Computed values

| crystal | space group | case | method | remark | result |
|---|---|---|---|---|---|
| matlockite-type SrClF | P4/nmm | Y on Sr's site | r²SCAN with HSE06 band edges | further charges may be stable | unpaired electron count at charge +1 0.00; unpaired electron count at charge 0 1 |
| monoclinic strontium aluminum fluoride | P2_1/c | interstitial Sr | DFT-HSE06 | further charges may be stable | double donor level (2+/+) above Ev 8.53 eV; double donor level (2+/+) below Ec 1.29 eV; donor level (+/0) above Ev 9.34 eV; donor level (+/0) below Ec 0.48 eV |
| orthorhombic InSb3S6 | Cmc2_1 | - | r²SCAN+rVV10 | - | E_exf 24.6 meV Å⁻²; exfoliation energy E_exf 92 meV per atom; exfoliation energy E_exf with the layer frozen at its bulk geometry 29.8 meV Å⁻²; monolayer IP 6.11 eV |
| NaYRuH6 | F-43m | Y on Ru's site | r²SCAN with HSE06 band edges | further charges may be stable | unpaired electron count at charge +1 0.00; unpaired electron count at charge 0 1 |
| monoclinic Sr4SeS3(201) slab | C2/m | outermost layer a half layer of Se, subsurface Sr | r²SCAN+rVV10 | - | surface energy 0.84 J m⁻² |
| orthorhombic LaSiAs3(100) slab | Pna2_1 | outermost layer 2 As, subsurface Si | DFT-r2SCAN | - | half the trace of the surface stress tensor (tensile positive) 0.7 N/m |
| orthorhombic Sr2MgBiSb | Cmc2_1 | missing Bi atom | DFT-HSE06 | - | double donor level (2+/+) above Ev 0.11 eV; double donor level (2+/+) below Ec 1.07 eV; donor level (+/0) above Ev 1.05 eV; donor level (+/0) below Ec 0.13 eV |
| orthorhombic SrMg2Ir(100) slab | Cmcm | outermost layer SrMg2Ir, subsurface SrMg2Ir | DFT-r2SCAN | - | half the trace of the surface stress tensor (tensile positive) 0.8 N/m |
| tetragonal Ag2CuAsSe4 | I-4 | missing Ag atom, site at 0 0 0, multiplicity 2, Wyckoff letter a | DFT-HSE06 | - | acceptor level (0/−) above Ev 0.09 eV; acceptor level (0/−) below Ec 0.32 eV |
| monoclinic Mg17GaAl11(001) slab | Cm | outermost layer 2 Mg, subsurface 2 Al, Mg, 2 Mg, Mg and 3 Al and, on the other side, outermost layer 2 Mg, subsurface 2 Al, Mg, 2 Mg, Mg and GaAl2 | DFT-r2SCAN | - | average surface formation energy 0.71 J m⁻²; mean direction-averaged surface stress (tensile positive) 1.4 N/m |
| monoclinic sodium silicide | C2/c | substitutional B on the Si site, 8f site at (0.1, 0.46, 0.86), most favorable growth conditions for the defect | r²SCAN with HSE06 band edges | - | ΔHf (EF = E_VBM + Eg/2) 1.84 eV |
| tetragonal LaFe4Al8(101) slab | I4/mmm | outermost layer Al, subsurface Fe2Al2 | DFT-r2SCAN | - | electron work function 4.28 eV |